At the PBEsol on rescaled r2SCAN geometries level, S hopping between interstitial positions in CuAl2 in I4/mcm (remark: not checked against measurements) shows a [001] migration barrier ΔE_mig without zero-point vibrational energy (ZPVE) of 1.03 eV and an energy barrier for [001] diffusion with zero-point vibrational energy from r2SCAN of 1.00 eV.
At the PBEsol on rescaled r2SCAN geometries level, H migration by the interstitial mechanism in MoC in P-6m2 (remark: not checked against measurements; the barrier along one axis is at rougher settings; one hop wasn't confirmed by a DFT saddle, so a barrier may be higher) shows a [001] migration barrier ΔE_mig without zero-point vibrational energy (ZPVE) of 0.33 eV and an energy barrier for [001] diffusion with zero-point vibrational energy from r2SCAN of 0.22 eV.
According to r2SCAN+rVV10 on rescaled r2SCAN geometries, H hopping between interstitial positions in IrO2 in P42/mnm (remark: not checked against measurements) has a [001] migration barrier ΔE_mig without zero-point vibrational energy (ZPVE) of 0.93 eV and an energy barrier for [001] diffusion with zero-point vibrational energy from r2SCAN of 0.78 eV.
At the r2SCAN+rVV10 on rescaled r2SCAN geometries level, N hopping between interstitial positions in Ti in P63/mmc (remark: the same calculation in r2SCAN missed its lab check on diffusivities) shows a [001] migration barrier ΔE_mig without zero-point vibrational energy (ZPVE) of 2.51 eV and an energy barrier for [001] diffusion with zero-point vibrational energy from r2SCAN of 2.48 eV.
At the r2SCAN level, F hopping between interstitial positions in Ru in P63/mmc (remark: not checked against measurements; reaching this path from the most stable site may cost more) shows a [001] migration barrier ΔE_mig without zero-point vibrational energy (ZPVE) of 0.56 eV and an energy barrier to diffusion along [001] with zero-point correction of 0.54 eV.
At the r2SCAN level, N migration by the interstitial mechanism in Pd2Si in P-62m (remark: not checked against measurements) shows a [001] migration barrier ΔE_mig without zero-point vibrational energy (ZPVE) of 1.08 eV and an energy barrier to diffusion along [001] with zero-point correction of 1.10 eV.
According to PBEsol on rescaled r2SCAN geometries, H migration by the interstitial mechanism in VN in P-6m2 (remark: not checked against measurements) has a [001] migration barrier ΔE_mig without zero-point vibrational energy (ZPVE) of 0.78 eV and an energy barrier for [001] diffusion with zero-point vibrational energy from r2SCAN of 0.68 eV.
According to r2SCAN+rVV10 on rescaled r2SCAN geometries, H migration by the interstitial mechanism in WC in P-6m2 (remark: not checked against measurements) has a [001] migration barrier ΔE_mig without zero-point vibrational energy (ZPVE) of 0.71 eV and an energy barrier for [001] diffusion with zero-point vibrational energy from r2SCAN of 0.59 eV.